First-principles data

formula & space group & system & method & remark & result \\
\hline
amorphous In-Ga oxide (In:Ga = 1:2) & - & Ga atom (neighbours O at 1.87, 1.92, 2.13 and 2.18 Å; H at 1.55 Å; nearest metal Ga at 2.87 Å; 1.55 Å from the defect) at an O vacancy holding one H (charge +1; as H on metal; the missing O was bonded to 2 In and 1 Ga; nearest metals Ga at 1.9 Å, In at 2.7 Å, Ga at 3.0 Å, Ga at 3.2 Å and In at 3.2 Å) & DFT-r2SCAN & not checked against measurements; a learned potential made the glass; without the cell's charged background, about 0.2 eV higher per unit of positive charge; with the core hole its sign may differ & initial-state Ga 1s core-level binding energy shift relative to the Ga average in the defect-free film 0.24 eV; initial-state Ga 1s core-level shift (CLS) from the same atom's binding energy in the pristine structure -0.08 eV \\
single O atom inserted into amorphous Ni$_{60}$Nb$_{40}$ & - & single-cell result, most stable binding site, local environment Nb 2.07, 2.07, 2.10, 2.27, 2.45 Å, without zero-point energy & RPBE on rescaled r2SCAN geometries & not checked against measurements; a learned potential made the glass & E$_{sol}$ (most stable site, per atom, vs. triplet O$_{2}$ gas) -2.99 eV \\
zinc blende BeO with Zn on 25% of the cation sites & - & stress-free, one quasi-random Be36Zn12O48 cell & HSE06 on r2SCAN+rVV10 geometries & not checked against measurements & VBM position with the wurtzite VBM as zero, anion-aligned 0.00 eV; CBO with respect to the wurtzite phase (anion-aligned, positive if higher than in wurtzite) -0.20 eV \\
wurtzite AlN & P63mc & Zn on Al's site, charge 0, spin 1/2, about C3v symmetry, nucleus: Al with 4 N at 1.85 to 1.91 Å, 3.76 Å from the atom with the most spin, mean of 6 alike & PBEsol on HSE06 geometries & the isotropic part lacks core polarization & isotropic ²⁷Al HFCC -2.53 MHz; ²⁷Al dipolar hyperfine coupling b (A$_{∥}$ = a$_{iso}$ + 2b) 0.21 MHz \\